compound; symmetry; system; method; remark; result
the aqueous cleavage of the Si-Si bond of Si(SiH3)(CH3)(OH)-SiH3 (a cluster model of silicon with carbon) by HF; -; 3 further explicit waters, etchant at 1 mol/L, associative path; LC-ωPBE-D3(BJ)/SMD//B3LYP-D4; this method missed its lab check; "maximum Gibbs energy rise from the reactants or any minimum to a later transition state at 25 °C 103.1 kJ/mol; common logarithm of the transition-state theory (TST) rate per bond per second in 1 molar etchant at 25 °C -5.3"
anion dissociation (WSF₂⁻ → WSF⁻ + F, gas phase); -; -; ωB97M-V//ωB97X-D3(BJ); "not checked against measurements; a ground state's spin is unsure"; dissociation energy at 0 K 5.69 eV
alpha-quartz SiO₂; -; tin on the silicon site paired with fluorine on the oxygen site, charge +1, atom: F with 1 Si at 1.61 Å, part of the defect; PBEsol ΔSCF on r²SCAN geometries; such values missed their lab check, which had only other elements; F 1s binding energy minus that of fluorine substituting for oxygen in charge state +1 -2.63 eV
the gas-phase dissociative ionization e⁻ + WEtCl5 → WEtCl4⁺ + Cl + 2 e⁻; -; -; B2GP-PLYP-D3(BJ)//ωB97X-D3(BJ); not checked against measurements; 0 K thermochemical threshold energy 9.98 eV
ZB GaAs; -; carbon on the gallium site, defects of charge -1 at 1 × 10²⁰ cm⁻³, no scattering by free electrons or holes; HSE06 (partly with r²SCAN force constants) + T-matrix and Boltzmann transport; "the same calculation in r2SCAN missed its lab check on dopants that give free carriers; the defect's scattering is probably a little low; from a small supercell, whose images affect the defect strongly; the force constants are rough"; "average rate of phonon scattering by defects at 0.5 THz 0.13 ns⁻¹; average rate of phonon scattering by defects at 1 THz 2.7 ns⁻¹; average rate of phonon scattering by defects at 1.5 THz 23 ns⁻¹; average rate of phonon scattering by defects at 2 THz 67 ns⁻¹; average rate of phonon scattering by defects at 3 THz 48 ns⁻¹; average rate of phonon scattering by defects at 4 THz 71 ns⁻¹"
a-In–Ga–Zn–O with cation ratio In:Ga:Zn = 2:1:1; -; "O atom (bonded to 4 In; 3.88 Å from the defect) at an O vacancy (charge 0; the missing O was bonded to 3 In and 1 Zn; nearest metals Zn at 1.7 Å, In at 2.1 Å, In at 2.1 Å, In at 2.6 Å and In at 3.5 Å)"; r²SCAN; "not checked against measurements; a learned potential made the glass; with the core hole its sign may differ"; "O 1s BE shift (initial state only) vs. mean O BE of the defect-free film -0.24 eV; O 1s BE shift (initial state only, same atom, defective minus pristine) -0.06 eV"
TiN(111) + 1 ML O (next-layer N sites) + 1/3 ML H (on O); -; reaction O-H* + butanal → O-(butanal·H)*, simulation cell cross-section 0.93 nm²; optB88-vdW//r²SCAN+rVV10; r2SCAN+rVV10 missed its lab check on barriers; "reaction barrier from the adsorbed state 0.41 eV; ΔE_TS (vs. separated reactants) -0.44 eV"
gaseous IrOF3; -; name: trifluorooxoiridium; binary-encounter-Bethe (BEB) theory on Hartree-Fock orbitals with an ωB97M-V threshold; "not checked against measurements; Hartree-Fock's electronic state may differ from DFT's"; "total ionization cross section at an incident electron energy of 100 eV 7.91 Å²; total ionization cross section at an incident electron energy of 200 eV 7.35 Å²; total ionization cross section at an incident electron energy of 500 eV 4.90 Å²; total ionization cross section at an incident electron energy of 1000 eV 3.14 Å²"
amorphous InGaZnO₄ generated with a cooling rate of 270 K/ps; -; "O atom (bonded to 1 In, 1 Ga and 2 Zn; to 2 In and 2 Zn without the defect; 3.47 Å from the defect) at an O vacancy holding one H (charge +1; as H on metal; the missing O was bonded to 1 In, 1 Ga and 2 Zn; nearest metals Ga at 1.9 Å, Zn at 2.0 Å, In at 2.1 Å, Zn at 2.6 Å and Ga at 3.5 Å)"; r²SCAN; "such values missed their lab check; a learned potential made the glass"; "¹⁷O C_Q -1.82 MHz; EFG asymmetry parameter η 0.21"
bare (0001)-oriented ruthenium surface; -; "C atom (in C9H10O3Ru; bonded to O, and to 3 Ru of the surface) of reacted tricarbonyl(2,3-dimethylbutadiene)ruthenium (split into C8H10O2Ru (on Ru) and CO (on Ru)), adsorbate coverage of 0.99 per nm²"; r²SCAN on r²SCAN+rVV10 geometries; other products may be lower; "net Bader charge of the carbon atom in the ground state 0.47 e; final-state Bader charge of C, including the core-hole charge -0.22 e; adsorbate's uptake of Bader electrons in response to core ionisation (overstates the charge transfer) 1.21"
(Y, Sb) co-doped anatase TiO₂ (1 Y_Ti + 1 Sb_Ti in 8 f.u.); -; lowest-energy arrangement identified, unstressed, Cm, a ≤ b in the ideal anatase setting; LDA; "not checked against measurements; functionals disagree on whether it's polar; includes local shifts around the defects"; "mean Ti polar displacement along the a axis 0.012 Å; site-averaged Ti polar displacement δ_b 0.000 Å; average polar displacement of Ti along c 0.066 Å"
W; Im3̄m; aluminum on a lattice site; r²SCAN; the same calculation in PBEsol missed its lab check; "relaxation volume ΔV_rel -1.4 Å^3; biaxial strain coefficient of the formation energy, (110) plane, tensile strain positive 33 meV/%; ∂E_form/∂ε for [100] uniaxial loading with free lateral relaxation, tensile strain positive 13 meV/%"
antiferrodistortive TiSrO₃; -; magnesium on the titanium site, charge -2, atom: Ti with 6 O at 1.84 to 2.04 Å, 3.9 Å from the defect; PBEsol ΔSCF on r²SCAN geometries; such values missed their lab check, which had only other elements; Ti 2p core-level shift relative to the perfect crystal -0.16 eV
3C-SiC; -; niobium on the carbon site; r²SCAN with HSE06 band edges; "a charge may not be stable; such peaks were too low in GaN"; peak emission energy E_em for electron capture at charge +2 (if radiative) 0.98 eV
Ru₂Mg₃; P4₁32; r2SCAN-optimized geometry; r²SCAN + Boltzmann transport with a constant mean free path; "this method missed its lab check; the mean Hall coefficient's sign depends on the scattering that is assumed; the bands' parts of the mean Hall coefficient nearly cancel, so unequal scattering could change even its sign"; low-field Hall coefficient R_0 at T = 295 K 2.67 ×10⁻¹⁰ m³/C
polar Pca2₁ phase of ZrO₂ with 6.25 cat.% Lu and compensating vacancies on 1.56% of O sites; -; zero external stress, single Zr₃₀Lu₂O₆₃ SQS cell, concerted ferroelectric switching by O migration across the cation layers via Pbcm; r²SCAN; "the same calculation in r2SCAN+rVV10 missed its lab check; real films switch at far lower fields"; "E_c,int from the path's maximum slope, forward direction 16.2 MV/cm; E_c (intrinsic, max. path slope, backward) 15.2 MV/cm"
near-interface regular In–O bond, a-Al₂O₃ on a-In₃GaZn₂O₈; -; 1.7 Å into the amorphous In3GaZn2O8 from interface 1, total charge 0, reaction: In-O + H2 → In-H + H-O; RPBE; "one path at one site in one model; may include a change elsewhere in the stack; not checked against measurements"; energy change from the isolated neutral site and gaseous H₂ to the initial state 1.26 eV
a-In–Ga–Zn–O with cation ratio In:Ga:Zn = 4:2:3; -; "In atom (bonded to 6 O; 2.71 Å from the defect) at interstitial H (charge -1; as a hydroxyl; nearest metals In at 2.6 Å, In at 2.7 Å, In at 2.8 Å, In at 2.8 Å and Zn at 3.1 Å)"; HSE06 on r²SCAN geometries; "such values missed their lab check, which had only other elements; a learned potential made the glass; it may ionize in a larger cell; metals trap two of the electrons, and in HSE06 such forms are almost never as stable as charge +1; includes a lasting rearrangement of the glass"; C_Q (e²qQ/h) of ¹¹⁵In 71 MHz
pseudomorphic Pd/TiN(100) with a clean substrate surface; -; -; RPBE; "the same calculation in r2SCAN+rVV10 missed its lab check on wetting; this method wrongly makes the bulk metal magnetic"; "film growth energy per atom for ML 1 with unstrained bulk metal as the reference (negative sign = wetting) 0.62 eV; ΔE per atom for adding monolayer 2 from unstrained bulk metal -0.17 eV; ΔE per atom for adding monolayer 3 from unstrained bulk metal 0.11 eV; Δγ = (E_ML/sub − E_sub − N E_bulk)/A 1.11 J/m^2"
Re at the Σ5 (310)[001] symmetric tilt grain boundary in bcc Mo; -; one solute atom per 0.78 nm²; RPBE; the same calculation in r2SCAN missed its lab check; ΔE_seg for the most stable segregation site, bulk Mo substitutional reference (negative = attractive) -0.17 eV
gaseous GeH2(NH2); -; name: amidodihydridogermanium; binary-encounter-Bethe (BEB) theory on Hartree-Fock orbitals with an ωB97M-V threshold; not checked against measurements; "peak total electron-impact ionisation cross-section 6.99 Å²; energy of the electron-impact ionisation cross-section maximum 64 eV"
F-terminated rutile SnO₂(110) with terminal and bridging fluorine densities of 4.7 and 4.7 nm⁻², respectively; -; 1.29 nm^2 surface supercell; r²SCAN+rVV10; sensitive to the slab's thickness; "HOMO level of the slab's upper half relative to vacuum -9.94 eV; LUMO energy of the top half of the slab with respect to the vacuum level -7.77 eV"
F on O's site in amorphous Ga2O3; -; mean over sites, Fermi level at the conduction band minimum, against ½F2 and ½O2; DD-PBE0; "a learned potential made the glass; not checked against measurements"; "formation energy in charge state +1 0.98 eV; formation energy in charge state -1 -0.11 eV"
amorphous WO₃ surface bearing 4.1 OH groups per square nanometer, a model of the native oxide on W metal; -; pyridine adsorbed, in-plane cell area 1.46 nm², pressure of the gas 10 Pa; transition-state theory on r²SCAN+rVV10; "not checked against measurements; one patch of a glass that a learned potential made"; log10(θ) at adsorption-desorption equilibrium for the intact molecule, 250 °C, reactions ignored -2.5